Calculated properties

InGaZnO4 (amorphous, low density, 5.24 g/cm³), In atom (bonded to 5 O; 2.12 Å from the defect) at an O vacancy (charge +2; the missing O was bonded to 2 In and 1 Zn; nearest metals In at 2.0 Å, In at 2.1 Å, Zn at 2.3 Å, Ga at 3.1 Å and Zn at 3.2 Å) by r²SCAN (remark: such values missed their lab check, which had only other elements; a learned potential made the glass; includes a lasting rearrangement of the glass) => ¹¹⁵In quadrupole coupling C_Q (eQV_zz/h) 244 MHz, η (EFG) 0.15
amorphous In-Ga-Zn oxide (In:Ga:Zn = 10:1:1), O atom (bonded to 4 In; 3.59 Å from the defect) at an O vacancy holding one H (charge +1; as H on metal; the missing O was bonded to 4 In; nearest metals In at 2.0 Å, In at 2.3 Å, In at 2.6 Å, In at 2.7 Å and Ga at 3.4 Å) by LAK on r2SCAN geometries (remark: such values missed their lab check; a learned potential made the glass) => ¹⁷O quadrupolar coupling constant C_Q 2.20 MHz
gas-phase ion-pair formation e⁻ + Ni(CO)(N2) → Ni(N2)⁻ (as loosely held pieces) + CO⁺ + e⁻ by PBE0-D3(BJ)//ωB97X-D3(BJ) (remark: not checked against measurements; the double hybrid and the other functionals disagree) => thermodynamic threshold (T = 0 K) 15.55 eV
adsorbed MoOCl2 on Si-terminated Mo3Si(110) by detailed balance with unit sticking on RPBE//rev-vdW-DF2 (remark: the same calculation in rev-vdW-DF2 missed its lab check on binding energies; some starts fell apart, so it may be short-lived) => lg(k_des/s⁻¹) at T = 200 °C -4.0, lg(k_des/s⁻¹) at T = 300 °C -0.1, lg(k_des/s⁻¹) at T = 400 °C 2.7
amorphous InGaZnO_x (In/Ga/Zn molar ratio 2/1/1), 99 O atoms, quenched, defect-free, sample ID 5 by HSE06 on r2SCAN geometries (remark: such values missed their lab check; a learned potential made the glass) => absolute oxygen-17 quadrupolar coupling C_Q averaged over all oxygen atoms 3.96 MHz, ¹⁷O QCC C_Q (mean magnitude over the 56 oxygen atoms coordinated to 3 metal centers) 5.00 MHz, ¹⁷O QCC C_Q (mean magnitude over the 42 oxygen atoms coordinated to 4 metal centers) 2.52 MHz
ligand-exchange pathway from VOCl3 + Si2H6 to VH(O)Cl2 + SiH3SiH2Cl in the gas phase by transition-state theory with Eckart tunneling on PW6B95-D3(BJ)//ωB97X-D3(BJ) (remark: not checked against measurements) => log10 of the high-pressure-limit rate constant (cm³ molecule⁻¹ s⁻¹) at 100 °C -27.2, log10 of the high-pressure-limit rate constant (cm³ molecule⁻¹ s⁻¹) at 200 °C -24.5, log10 of the high-pressure-limit rate constant (cm³ molecule⁻¹ s⁻¹) at 300 °C -22.7, log10 of the high-pressure-limit rate constant (cm³ molecule⁻¹ s⁻¹) at 400 °C -21.4
SiH3(NiPr2) on AlN(0001) terminated by a 3:1 mix of NH2 and NH3 on the top Al atoms, molecularly adsorbed at 1.00 per nm² by r2SCAN+rVV10 (remark: the slab has an unscreened polarization field) => total Bader charge summed over the adsorbate atoms, net of nuclear charge -0.01 e, vacuum-level change caused by the adsorbate 0.43 eV
amorphous Si3N4 with surface densities of 4.3 NH2 and 4.3 NH per nm², reaction CHO2* + H2 → HCOOH + H* at a full inhibitor layer of HCOOH (bound by HCOOH + NH2* → CHO2* + NH3; 4.3 per nm²), 1.16 nm² supercell by rev-vdW-DF2//r2SCAN+rVV10 (remark: r2SCAN+rVV10 missed its lab check on layers' densities and losses; its edge-sharing tetrahedra may be unusually reactive; one patch of a glass that a learned potential made; the slab has a lower form) => activation energy Ea referenced to the adsorbed state 1.94 eV, transition-state energy relative to the separated reactants 1.84 eV, ΔE_rxn (separated reactants → adsorbed products) 0.83 eV, overall energy change of reaction from isolated reactants to isolated products 0.92 eV, product desorption energy 0.09 eV
overall reaction MoO2Cl2 (g) + 2SiCl4 (g) + 7H2 (g) → MoSi2 (s) + 10HCl (g) + 2H2O (g) by r2SCAN+rVV10//rev-vdW-DF2 (remark: this method missed its lab check, putting depositions too far uphill) => electronic reaction energy ΔEr 5.12 eV, reaction free energy at 200 °C with each gas at 1 bar 3.80 eV, reaction free energy at 300 °C with each gas at 1 bar 3.45 eV, reaction free energy at 400 °C with each gas at 1 bar 3.10 eV
amorphous InGaZnO_x (In/Ga/Zn molar ratio 4/1/1), In atom (bonded to 5 O; to 6 O without the defect; 3.18 Å from the defect) at interstitial H (charge -1; as H on metal; nearest metals Zn at 1.7 Å, In at 2.1 Å, Ga at 2.2 Å, In at 3.2 Å and In at 3.7 Å) by r²SCAN (remark: such values missed their lab check, which had only other elements; a learned potential made the glass; usually not the lowest form at this charge; includes a lasting rearrangement of the glass) => ¹¹⁵In quadrupole coupling C_Q (eQV_zz/h) 199 MHz, η (EFG) 0.43
Ru(CH3C(CH)C(CH2)CH3)(CO)3 adsorbed on Ru/Si-terminated CsCl-type RuSi(110) by optB88-vdW//rev-vdW-DF2 (remark: the same calculation in rev-vdW-DF2 missed its lab check) => reaction energy to form it from solid ruthenium and gaseous CH4, H2O and H2 9.34 eV
amorphous Ga-Zn-O with Ga:Zn = 1:5, O atom (bonded to 1 Ga and 2 Zn; 2.93 Å from the defect) at interstitial H (charge -1; as a hydroxyl; nearest metals Zn at 2.5 Å, Zn at 2.5 Å, Zn at 2.6 Å, Zn at 2.6 Å and Zn at 3.1 Å) by LAK on r2SCAN geometries (remark: such values missed their lab check; a learned potential made the glass; metals trap two of the electrons, and in HSE06 such forms are almost never as stable as charge +1; includes a lasting rearrangement of the glass; the sign means little, as η is near 1) => ¹⁷O quadrupolar coupling constant C_Q -3.57 MHz
HF-induced splitting of Y(OH)2(H2O)-OY(OH)2(H2O) (Y2O3 model cluster) at its Y–O bond with H3O⁺ as co-reactant under aqueous conditions, 3 additional explicit water molecules, 1 M preassociated etchant, incoming ligand binds to the metal first by ωB97M-V/SMD//B3LYP-D4 (remark: this method missed its lab check; in ωB97M-V/SMD it lies below a neighboring minimum, so is no barrier from that side; includes the metal's uptake of water; the metal may hold too few waters; forms with a further bridge, which can be much lower, were left out) => free energy of the third transition state (Y-O bond breaking) with respect to the isolated reactants at 25 °C -156.3 kJ/mol
formerly bare RuO2(110) after exchanging 7.7 O per nm² for Cl at 2 Cl per O, reaction O(surface) + Cl2(g) → 2 Cl(surface) + 1/2 O2(g), 1.18 nm² surface cell by RPBE//r2SCAN+rVV10 (remark: not checked against measurements; a rebuilt layer, which a real surface needn't reach; its electronic state is in doubt) => avg. reaction energy, zero to current coverage 0.13 eV
amorphous Al2O3 with 7.2×10¹⁴ OH/cm², reaction Mo(MeCp)(CO)2(NO) → Mo(MeCp)(CO)(NO)* + CO (Mo(MeCp)(CO)2(NO) = dicarbonyl(methylcyclopentadienyl)(nitrosyl)molybdenum) at a full inhibitor layer of aniline (bound by aniline + OH* → C6H6N* + H2O; 4.5 per nm²), 1.11 nm² supercell by ωB97M-V//r2SCAN+rVV10 (remark: not checked against measurements; a structure isn't fully relaxed; a surface atom is drawn up, over an unknown barrier; from a constrained structure, not a true saddle; one patch of a glass that a learned potential made; the slab has a lower form) => transition-state energy relative to the separated reactants 5.61 eV, activation energy Ea referenced to the adsorbed state 6.28 eV, TS energy on the inhibited surface relative to that on the uninhibited surface, each at its best site 5.80 eV
CH2NCC* → CH2* + CCN* on Ni/Si-terminated NiSi(111) by r2SCAN+rVV10//rev-vdW-DF2 (remark: not checked against measurements) => energy of reaction with all species adsorbed separately -0.97 eV
Pca2₁ HfO2 with La on 6.25% and Ta on 6.25% of the cation sites, stress-free, one Hf28La2Ta2O64 SQS, homogeneous ferroelectric reversal, oxygen shifting across the cation planes via the Pbcm phase by r2SCAN+rVV10 => mean anion displacement between the two polarization states, relative to the cations 0.705 Å, effective charge of an anion over its travel -2.04 e
a-HfO2 with OH coverage of 6.7 nm⁻², C atom (bonded to 3 H and N; one of 8 alike) of intact adsorbed Hf(NMe2)4, areal coverage of 0.84 per square nanometer by HSE06 ΔSCF on r2SCAN+rVV10 geometries (remark: its lab check passed, but had no case like this; one small patch, and a learned potential made the glass; at best metastable, as a reacted form is lower; a bond of the surface opens) => C 1s core-level binding energy (CLBE, from the surface's pre-adsorption vacuum level, aligned to one measured peak) 290.36 eV
Si, complex formed by a substitutional tin dopant and the silicon self-interstitial (Sn_Si–Si_i), charge +1, spin 1/2, about Cs symmetry, nucleus: Si with 4 Si at 2.35 to 2.36 Å, 4.5 Å from the atom with the most spin, mean of 2 alike by HSE06 (remark: this charge is never the stable one) => integrated spin magnetization in the atom's Voronoi volume 0.026 electrons, s-orbital spin population in the atom's PAW sphere 0.007 electrons, p-projected spin magnetization within the atom's PAW sphere 0.008 electrons
interstitial N at the coincidence interface of Al-terminated θ-CuAl2(001) with two sheets of graphene, one solute atom per 1.08 nm², matched at 3:20 surface cells, rotated by 15°, graphene strained by 3.5% and -0.4% by RPBE+D4 (remark: the same calculation in r2SCAN missed its lab check; an idealized interface, with no sites tried inside the graphene) => Rice-Wang ΔW_sep per solute, solute retained on the cleaved CuAl2 surface (< 0 embrittling) -0.09 eV
N on O's site in amorphous In-Ga-Zn oxide (In:Ga:Zn = 1:3:2), charge -1, as a nitride ion, with N bonded to Ga at 1.86 Å, Ga at 1.89 Å, Zn at 1.96 Å, In at 2.39 Å by r²SCAN (remark: a learned potential made the glass) => highest defect-mode frequency in the harmonic, fixed-host approximation 729 cm⁻¹, QTAIM charge of that N atom -1.60 e
amorphous In-Ga-Zn oxide (In:Ga:Zn = 2:1:2), O atom (bonded to 2 In and 1 Zn; to 2 In and 2 Zn without the defect; 3.66 Å from the defect) at interstitial H (charge +1; as a hydroxyl; nearest metals In at 2.5 Å, Zn at 2.7 Å, In at 2.8 Å, Ga at 2.9 Å and In at 3.1 Å) by r²SCAN (remark: such values missed their lab check; a learned potential made the glass) => ¹⁷O quadrupolar coupling constant C_Q 4.87 MHz, η (EFG) 0.34
gas-phase reaction GeH4 → GeH3 + H by PBE0-D3(BJ) => bond dissociation enthalpy at 298 K 341.4 kJ/mol, ΔS_rxn at 298 K and 1 bar 127 J/(mol K)
HfZrO4 (space group P21), Na on Zr's site, an ordered alloy by r²SCAN (remark: the spin is unsure) => number of unpaired electrons (q = 0) 1, number of unpaired electrons (q = -1) 0.0, number of unpaired electrons (q = -2) 1, number of unpaired electrons (q = -3) 0.0, on-site magnetic moment of Na in the 0 charge state, integrated over the PAW sphere 0.00 μ_B
HfO2/SiO2 (IL)/Si(110), O atom (bonded to 3 Hf at 1.98 to 2.15 Å; 4.3 Å into the amorphous HfO2 from the SiO2/HfO2 interface nearest the channel's upper face) in a stack by HSE06 ΔSCF (remark: atoms' shifts narrowly missed their lab check; one small model of the interface; includes this model's interface dipole) => O 1s XPS chemical shift referenced to the mean line in the interior of the amorphous SiO2 above the channel -2.17 eV
(21-31) twin boundary in hcp Ru with N solute, one solute per 0.93 nm² of boundary area by RPBE (remark: only its sign in r2SCAN was checked against measurements) => Rice-Wang change in work of separation per solute atom, solute at its most stable site on either fracture surface (negative if embrittling) -1.30 eV
Al3Sc (space group Pm-3m), anti-site disordering, S_LRO = 0.90, versus 1 for the ordered crystal and 0 for random site occupancy, static ions, orientational average by PBEsol + Kubo-Greenwood (remark: not checked against measurements) => residual (zero-temperature) resistivity 46.5 uOhm cm
O + Cs system (two neutral atoms in free space), collision treated classically, repulsive wall only, lowest state found, as a function of relative translational energy by scalar-relativistic CCSD(T) (remark: not checked against measurements) => MTCS at 100 eV 3.18 Å², MTCS at 300 eV 1.94 Å², MTCS at 1000 eV 0.937 Å², MTCS at 3000 eV 0.429 Å²
rock-salt Al0.75Sc0.25N with 6.25% Si substitution and 2.08% compensating cation vacancies (both per cation site), zero pressure, one Al32Sc12Si3N48 SQS by GGA-PBEsol (remark: not checked against measurements) => cell length a 4.163 Å
GaN, interstitial nickel atom (Ni_i), charge state +2, 2 unpaired electrons, free-carrier scattering neglected, defect concentration 1 × 10²⁰ cm⁻³, directionally averaged by HSE06 (partly with r2SCAN force constants) + T-matrix and Boltzmann transport (remark: the same calculation in r2SCAN missed its lab check on dopants that give free carriers; the defect's scattering is probably a little low; leaves out scattering by the defect's spin or reorientation) => lattice thermal conductivity at room temperature with defect scattering from force-constant changes only (defect mass neglected) 131 W/(m·K)
Rh (space group Fm-3m), substrate-free layer, 1.76 nm thick, parallel to the (111) plane, slab of 8 atomic layers, ordered F adlayer (8 atoms/nm²) on the top surface, 300 K, transport along [1-21] by r²SCAN (remark: not checked against measurements) => width-normalized ballistic conductance at ΔEF = -0.2 eV 37.9 G₀/nm, width-normalized ballistic conductance at ΔEF = -0.1 eV 37.0 G₀/nm, width-normalized ballistic conductance at ΔEF = +0.1 eV 34.4 G₀/nm, width-normalized ballistic conductance at ΔEF = +0.2 eV 35.3 G₀/nm
Ge, complex formed by a substitutional nitrogen dopant and a monovacancy (N_Ge–V_Ge), μ_tot(q = -2) = 1 μB, μ_tot(q = -3) = 0 μB by HSE06 (remark: depends on the cell's size) => (-2/-3) triple acceptor level above the valence band 0.63 eV, (-2/-3) triple acceptor level below the conduction band 0.16 eV